DFT results

At the r2SCAN ΔSCF on r2SCAN+rVV10 geometries level, a surface Cu atom (bonded to 8 Cu, and to Zn of the adsorbate; level with the adsorbate-free surface's top heavy atom; one of 4 alike) beside the adsorbed product of the step ZnEt2 → ZnEt* + Et* on clean Cu(100) (θ = 0.99 nm⁻²) (remark: its lab check passed, but had no case like this; the product may have lower forms) shows a core-level Cu 2p3/2 binding energy (from the Fermi level, calibrated to one measured line) of 932.64 eV, a core-level Cu 2p3/2 binding-energy shift (relative to the substrate's own line) of -0.16 eV, an initial-state part of the Cu 2p3/2 shift (relative to the substrate's own line) of -0.32 eV and a final-state (screening) part of the Cu 2p3/2 shift (relative to the substrate's own line) of 0.16 eV.